DFT results

| formula | space group | method | result |
|---|---|---|---|
| NaAuI6 | P-1 | r2SCAN+rVV10 | electron m* at 30° relative to [111] 1.1 m_0; electron m* at 21° relative to [10−1] 2.8 m_0; electron m* at 11° relative to [1−11] 5.6 m_0 |
| TlAgF5 | Immm | DFT (r2SCAN) | me*[001] 1.1 m_0; electron effective mass along the b axis 2.5 m_0; a-axis electron effective mass 4.6 m_0 |